compound  symmetry  system  theory  remark  result
gaseous Ge(CH2Ph)Cl3  -  name: (benzyl)trichlorogermane  binary-encounter-Bethe (BEB) theory on G0W0 levels//ωB97X-D3(BJ)  not checked against measurements  total electron-impact ionization cross section at 70 eV 29.6 Å²; total electron-impact ionization cross section at 100 eV 28.4 Å²; total electron-impact ionization cross section at 200 eV 22.0 Å²; total electron-impact ionization cross section at 500 eV 12.7 Å²; total electron-impact ionization cross section at 1000 eV 7.62 Å²
aluminum nitride  -  palladium substituting for aluminum (Pd_Al), spin magnetic moments of 3 and 2 μB in charge states 0 and -1, respectively  DD-r2SCAN  such values missed their lab check  relaxation energy (charge 0, from the geometry of charge -1) 0.58 eV; Huang Rhys factor (charge 0, from the geometry of charge -1) 8.0; effective phonon energy (charge 0, along the 0/-1 configuration coordinate) 61 meV; relaxation energy (charge -1, from the geometry of charge 0) 0.61 eV; Huang Rhys factor (charge -1, from the geometry of charge 0) 8.4; effective phonon energy (charge -1, along the 0/-1 configuration coordinate) 61 meV
reaction CoCp(CO)2* → CoCp(CO)* + CO* on Co/Si-terminated CoSi(100) precovered with 2.6 N(CH3)2 per nm²  -  supercell area of 1.56 nm²  optB88-vdW//rev-vdW-DF2  the same calculation in rev-vdW-DF2 missed its lab check on clean surfaces' barriers; an adsorbed state may be short-lived; no saddle, as the path falls straight to the products  energy of the proposed path's top above the adsorbed reactant 0.29 eV
formation of W(s), N2(g) and 6 HF(g) from WF6(g) and 2 NH3(g)  -  -  rev-vdW-DF2  this method missed its lab check, putting depositions too far uphill  electronic reaction energy 4.44 eV; reaction free energy with each gas at 1 bar (200 °C) 1.53 eV; reaction free energy with each gas at 1 bar (300 °C) 0.98 eV; reaction free energy with each gas at 1 bar (400 °C) 0.42 eV
third intermediate (INT3) in the aqueous hydrolysis of the Si-N bond of Si(NH2)3-N(CH3)SiH3, a cluster model of SiCN  -  3 further explicit waters, in pure water, associative path; at this point: adduct  ωB97M-V/SMD//B3LYP-D4  -  Si-N Wiberg bond order (bond to the leaving group) 0.62; intrinsic atomic orbital charge on the leaving N -1.00 e
β-PbF2(111)  -  ligand transfer F* + SiHCl(CH3)2 → Cl* + SiHF(CH3)2, which hands Cl to a top Pb atom (originally bonded to 7 F), 1.35 nm² cell  rev-vdW-DF2//r2SCAN+rVV10  not checked against measurements  energy of the most strongly bound state found (relative to the separated reactants) -0.82 eV
protolytic elimination of HBr from SiBr3I + HI to form SiBr2I2 in the gas phase  -  -  transition-state theory with Eckart tunneling on ωB97M-V//ωB97X-D3(BJ)  this method missed its lab check on rates  log10 of the reaction probability per collision (100 °C, high-pressure limit) -28.9; log10 of the reaction probability per collision (200 °C, high-pressure limit) -23.5; log10 of the reaction probability per collision (300 °C, high-pressure limit) -20.0; log10 of the reaction probability per collision (400 °C, high-pressure limit) -17.5
a-In–Ga–Zn–O with cation ratio In:Ga:Zn = 1:3:2  -  O atom (of those within 4 Å) whose 1s level changes most at an O vacancy (charge 0)  HSE06 on r2SCAN geometries  such values missed their lab check; a learned potential made the glass; some sites include a lasting rearrangement of the glass  size of the quadrupole coupling C_Q of ¹⁷O (mean over the 4 sites where it's bonded to 1 In, 2 Ga and 1 Zn) 2.58 MHz; size of the quadrupole coupling C_Q of ¹⁷O (mean over the 3 sites where it's bonded to 1 In, 1 Ga and 1 Zn) 5.25 MHz
amorphous indium zinc oxide with an atomic In:Zn ratio of 2:1  -  O atom (neighbours Zn at 1.90 Å (which has 5 O), In at 2.09 Å (5 O), In at 2.13 Å (6 O), In at 2.25 Å (6 O)), quenched, defect-free, sample ID 6, 1 eV broadening applied, energy calibrant: measured ZnO peak  r2SCAN with a full core hole  not checked against measurements; a learned potential made the glass  peak cross-section of the O K-edge absorption (1st of 2 peaks) 0.91 Mb; peak cross-section of the O K-edge absorption (2nd of 2 peaks) 0.96 Mb
rutile GeO2  P42/mnm  Hg on Ge's site, charge 0, spin 1, about D2h symmetry, nucleus: O with 2 Ge at 1.84 Å and 1 Hg at 2.06 Å, 2.06 Å from the atom with the most spin, mean of 2 alike  HSE06  -  principal ¹⁷O hyperfine value (smallest in size) -30.4 MHz; principal ¹⁷O hyperfine value (middle in size) -31.0 MHz; principal ¹⁷O hyperfine value (largest in size) -80.6 MHz; core-polarization part of the isotropic ¹⁷O hyperfine coupling 13.4 MHz
S at a subsurface interstitial site of Si-terminated Mo3Si(110)  -  1.5 S nm⁻², minimum-energy subsurface site no deeper than 2.15 Å  rev-vdW-DF2  a host atom moved far off its site; metastable, as a structure with a displaced host atom lies lower  largest displacement of a host atom 1.46 Å; strain energy of the host lattice 3.93 eV
α-tellurium dioxide  -  platinum substituting for tellurium (Pt_Te), dopant-favourable growth limit, (Δμ_Pt, Δμ_Te) = (0, -0.97) eV with respect to the elements  r2SCAN with HSE06 band edges  not checked against measurements  formation energy with Fermi level at valence band top (charge +1) 1.93 eV; formation energy with Fermi level at valence band top (charge 0) 2.82 eV; formation energy with Fermi level at valence band top (charge -1) 4.24 eV; formation energy with Fermi level at valence band top (charge -2) 6.05 eV; formation energy with Fermi level at valence band top (charge -3) 9.79 eV; formation energy with Fermi level in mid gap 1.89 eV
MgO  Fm-3m  F on O's site next to N on O's site, charge +1, spin 1/2, about C2 symmetry, nucleus: F with 6 Mg at 2.17 to 2.25 Å, part of the defect, 2.98 Å from the atom with the most spin  r2SCAN on HSE06 geometries  -  net spin on the atom (in its Voronoi cell) -0.002 electrons
zircon-type ZrSiO4  -  vacancy-fluorine pair (Vac_Zr–F_O), charge 0, spin 1/2, about C1 symmetry, nucleus: O with 1 Si at 1.61 Å and 2 Zr at 2.14 to 2.28 Å, 2.71 Å from the atom with the most spin  HSE06  this charge is never the stable one  principal ¹⁷O hyperfine value (smallest in size) 3.05 MHz; principal ¹⁷O hyperfine value (middle in size) 3.28 MHz; principal ¹⁷O hyperfine value (largest in size) -9.58 MHz; core-polarization part of the isotropic ¹⁷O hyperfine coupling 3.26 MHz
Sc(Me-amd)3 adsorbed on Al/Sc-terminated Al3Sc(111) precovered with 10.3 Sc per nm²  -  2.03 nm² cell, Me-amd: N,N'-dimethylacetamidinate  rev-vdW-DF2  the surface itself rearranges  longest Sc-N bond length within the adsorbate 2.48 Å; longest C-N bond length within the adsorbate 1.51 Å; C-C bond length within the adsorbate 1.53 Å; C-H bond length within the adsorbate 1.14 Å
the aqueous conversion of [Ca(NH2OH)(OH)(H2O)6]⁺ (dodecahedral, singlet, ligand bound by 1 amine N, protonated at O on N) to [Ca(NH2OH)(OH)(H2O)4]⁺ (octahedral, singlet, ligand bound by 1 amine N, protonated at O on N)  -  balanced by liquid water; ligand, in any protonation state: hydroxylamine  ωB97M-V/SMD//B3LYP-D4 with 12 explicit outer waters and a learned potential's vibrations  not checked against measurements; unsure by about 10 kJ/mol  standard Gibbs energy change at 25 °C 0.0 kJ/mol